crystal  symmetry  theory  calculated direct bandgap Eg,dir (G0W0 with SOC) [eV]  smallest vertical gap minus band gap by single-shot GW including spin-orbit effects [eV]
ZnBeTe2  I-42d  G0W0@r²SCAN (with r²SCAN's spin-orbit coupling added)  2.95  0.06
Ca4N2S  Cmcm  G0W0@r²SCAN  2.22  0.12